First-principles data

TlCa₁₆Si₇O₃₁F (No. 6) by PBE0 => density 3.28 g/cm³, energy above competing phases 38 meV/atom
lutetium zirconium oxide (Lu₄Zr₃O₁₂) (No. 2) by r2SCAN+rVV10 => density 8.02 g/cm³, energy above competing phases -22 meV/atom, cohesive energy 7.56 eV/atom
scandium vanadium carbide (Sc₃V₁₁C₁₂) (No. 12) by DFT (r2SCAN) => density 5.23 g/cm³, energy above competing phases 86 meV/atom, cohesive energy 6.53 eV/atom, states at Fermi level 0.44 per eV per atom
titanium vanadium oxide (TiVO₄) (No. 84) by DFT (r2SCAN) => density 3.64 g/cm³, energy above competing phases 78 meV/atom, cohesive energy 6.36 eV/atom
ThAu₂InAl intermetallic (No. 62) by DFT (r2SCAN) => density 11.60 g/cm³, energy above competing phases 64 meV/atom, cohesive energy 4.38 eV/atom, states at Fermi level 0.50 per eV per atom
Mn₂FeRh₃PdIn (No. 31) by DFT (r2SCAN) => density 9.80 g/cm³, energy above competing phases 46 meV/atom, cohesive energy 4.66 eV/atom, states at Fermi level 0.28 per eV per atom
sodium actinium sulfide (NaAcS₂) (No. 166) by r2SCAN+rVV10 => density 4.84 g/cm³, energy above competing phases 6 meV/atom, cohesive energy 4.89 eV/atom
wurtzite MgS by DFT (r2SCAN) => density 2.06 g/cm³, energy above competing phases 23 meV/atom, cohesive energy 3.99 eV/atom; vs experimental value: MgS (Fm-3m): density = 2.68 g/cm³ (pycnometry), cohesive energy = 4 eV per atom (from formation heats)
calcium nitride (Ca₃N₂) (No. 2) by DFT (PBEsol) => density 2.67 g/cm³, energy above competing phases 76 meV/atom; vs experimental value: Ca3N2 (Ia-3): density = 2.63 g/cm³ (given as specific gravity)
Ca2Sc2O5 (P-3m1) by r2SCAN+rVV10 => density 3.71 g/cm³, energy above competing phases 141 meV/atom, cohesive energy 6.52 eV/atom
NiP2 (Pnnm) by OFR2 => density 4.88 g/cm³, states at Fermi level 0.21 per eV per atom; vs experimental value: NiP2 (C2/c): density = 4.576 g/cm³ (x-ray)
nickel silicide (Ni₃Si₈) (No. 164) by DFT (r2SCAN) => density 4.04 g/cm³, cohesive energy 4.90 eV/atom, states at Fermi level 0.209 per eV per atom
WP6O9 (P63/mmc) by DFT (r2SCAN) => density 4.10 g/cm³, energy above competing phases 75 meV/atom, cohesive energy 5.05 eV/atom
ReOs₃Ir₃ intermetallic (No. 160) by DFT (r2SCAN) => density 22.28 g/cm³, energy above competing phases 55 meV/atom, cohesive energy 7.67 eV/atom, states at Fermi level 0.63 per eV per atom
Li₄BiCu₃Sb₆S₁₄ (No. 143) by DFT (r2SCAN) => density 4.34 g/cm³, cohesive energy 3.26 eV/atom
Ru₉Pt₈Cu₆Au₄ intermetallic (No. 8) by DFT (r2SCAN) => density 15.66 g/cm³, energy above competing phases 49 meV/atom, cohesive energy 5.19 eV/atom, states at Fermi level 0.49 per eV per atom
CsZn₄(BO₃)₃ (No. 13) by DFT (r2SCAN) => density 4.26 g/cm³, energy above competing phases 2 meV/atom, cohesive energy 5.12 eV/atom
NaCdZn₂GaSe₄S (No. 19) by DFT (r2SCAN) => density 4.78 g/cm³, energy above competing phases 48 meV/atom, cohesive energy 2.98 eV/atom
copper mercury indium selenide (CuHg₂InSe₄) (No. 8) by r2SCAN+rVV10 => density 7.03 g/cm³, energy above competing phases 32 meV/atom, cohesive energy 2.75 eV/atom, states at Fermi level 0.01 per eV per atom
cesium tin telluride (CsSnTe₂) (No. 2) by r2SCAN+rVV10 => density 4.85 g/cm³, energy above competing phases 42 meV/atom, cohesive energy 3.00 eV/atom
Na8Ta9N18 (P-31m) by DFT (r2SCAN) => density 7.98 g/cm³, energy above competing phases 57 meV/atom, cohesive energy 5.82 eV/atom, states at Fermi level 0.29 per eV per atom
CoAsP (No. 14) by DFT (r2SCAN) => density 6.47 g/cm³, energy above competing phases -2 meV/atom, cohesive energy 4.06 eV/atom
ordered HfGe₀.₅Si₁.₅ (No. 119) by DFT (r2SCAN) => density 8.58 g/cm³, energy above competing phases 33 meV/atom, cohesive energy 5.64 eV/atom, states at Fermi level 0.22 per eV per atom
YHfF7 (P21) by DFT (r2SCAN) => density 4.82 g/cm³, energy above competing phases 14 meV/atom, cohesive energy 6.09 eV/atom